First-principles data

When AgCuAl (space group P3m1) (at 9 GPa) is calculated with PBEsol (remark: without LO-TO splitting), the highest Γ-point phonon frequency is 334 cm^-1.

When Cd2ZnS2Se (space group #44) is calculated with PBE, the formation energy from the elements is -0.66 eV atom⁻¹.